Simulation summary

Compound  Symmetry  Case  Functional  Remark  Result
orthorhombic Mn4Ga4AlIn3  Imm2  -  PBEsol+DMFT  not the ground state  largest screened d-shell local moment in the paramagnetic phase 1.663 μB; max. instantaneous d moment 2.490 μB; mass enhancement factor 3.718
cubic FePd7  Fm-3m  -  PBEsol+DMFT  -  largest screened d-shell local moment in the paramagnetic phase 3.174 μB; max. instantaneous d moment 3.262 μB
hexagonal vanadium ditelluride (VTe2)  P-6m2  v_Te^{0} (site 1 of 4), 36 atoms/cell  PBEsol+DMFT  -  largest screened d-shell local moment in the paramagnetic phase 1.541 μB; max. instantaneous d moment 2.345 μB
orthorhombic Cr3Fe2Ir4  Immm  -  PBEsol+DMFT  not the ground state  largest screened d-shell local moment in the paramagnetic phase 1.775 μB; max. instantaneous d moment 2.390 μB; mass enhancement factor 2.803
tetragonal MnAu2Al  P4/mmm  -  PBEsol+DMFT  not the ground state  largest screened d-shell local moment in the paramagnetic phase 3.710 μB; max. instantaneous d moment 3.810 μB
tetragonal TaNi4P2  P4_2/mnm  (001) surface, 3.5 Å thick  PBEsol+DMFT  -  largest screened d-shell local moment in the paramagnetic phase 0.118 μB; max. instantaneous d moment 0.999 μB; mass enhancement factor 1.476
TiSi2C3  P3m1  -  PBEsol+DMFT  -  largest screened d-shell local moment in the paramagnetic phase 0.031 μB; max. instantaneous d moment 1.464 μB
Sc3Ru2Ni  P4/mmm  -  PBEsol+DMFT  -  largest screened d-shell local moment in the paramagnetic phase 0.044 μB; max. instantaneous d moment 1.419 μB
tetragonal HfVAu4  P4/mmm  (101) surface, 6.4 Å thick  PBEsol+DMFT  -  largest screened d-shell local moment in the paramagnetic phase 0.458 μB; max. instantaneous d moment 1.875 μB; mass enhancement factor 1.239
Zr6CrN7  R-3m  neutral Zr vacancy (site 2 of 3), 42-atom cell  PBEsol+DMFT  -  largest screened d-shell local moment in the paramagnetic phase 2.433 μB; max. instantaneous d moment 2.771 μB
Nb8Co  I4/mmm  -  PBEsol+DMFT  -  largest screened d-shell local moment in the paramagnetic phase 0.235 μB; max. instantaneous d moment 1.743 μB; mass enhancement factor 1.159
SrRh4P3  P4/mmm  neutral Rh vacancy, 32-atom cell  PBEsol+DMFT  -  largest screened d-shell local moment in the paramagnetic phase 0.059 μB; max. instantaneous d moment 1.213 μB
tetragonal Cs2V5O13  I4mm  -  PBEsol+DMFT  -  largest screened d-shell local moment in the paramagnetic phase 0.837 μB; max. instantaneous d moment 1.614 μB
monoclinic MgLaNi2As2  C2/m  -  PBEsol+DMFT  -  largest screened d-shell local moment in the paramagnetic phase 0.076 μB; max. instantaneous d moment 0.940 μB
cubic Cr3Al  Pm-3n  -  PBEsol+DMFT  -  largest screened d-shell local moment in the paramagnetic phase 0.165 μB; max. instantaneous d moment 1.986 μB
rhombohedral Ta2Nb5  R-3m  (10-11) surface, 7.9 Å thick  PBEsol+DMFT  -  largest screened d-shell local moment in the paramagnetic phase 0.275 μB; max. instantaneous d moment 1.812 μB; mass enhancement factor 1.115
Ti3VCo4  P4/mmm  (110) surface, 4.1 Å film  PBEsol+DMFT  -  largest screened d-shell local moment in the paramagnetic phase 0.455 μB; max. instantaneous d moment 2.033 μB; mass enhancement factor 1.363
FeCoAl2  -  (110) slab, ~8 Å thick  PBEsol+DMFT  -  largest screened d-shell local moment in the paramagnetic phase 1.547 μB; max. instantaneous d moment 2.107 μB; mass enhancement factor 2.467
Co2Pt  I4/mmm  (110) surface, 3.7 Å film  PBEsol+DMFT  -  largest screened d-shell local moment in the paramagnetic phase 1.496 μB; max. instantaneous d moment 1.861 μB; mass enhancement factor 4.334
delafossite PdCoO2  R-3m  Sb substituting for Pd, 1 in 7  PBEsol+DMFT  -  largest screened d-shell local moment in the paramagnetic phase 0.157 μB; max. instantaneous d moment 1.029 μB
hexagonal VSn2  P6_222  (0001) surface, 9.7 Å thick  PBEsol+DMFT  -  largest screened d-shell local moment in the paramagnetic phase 2.895 μB; max. instantaneous d moment 3.242 μB
orthorhombic BaCaRu2O6  Pmn2_1  -  PBEsol+DMFT  -  largest screened d-shell local moment in the paramagnetic phase 1.156 μB; max. instantaneous d moment 1.838 μB; mass enhancement factor 2.404
triclinic NiTa2F12  P-1  two-dimensional crystal, 1-layer  PBEsol+DMFT  -  largest screened d-shell local moment in the paramagnetic phase 1.927 μB; max. instantaneous d moment 1.946 μB
tetragonal NiTaO4  I4_1md  V_Ta^{0}, 36 atoms/cell  PBEsol+DMFT  -  largest screened d-shell local moment in the paramagnetic phase 0.712 μB; max. instantaneous d moment 1.371 μB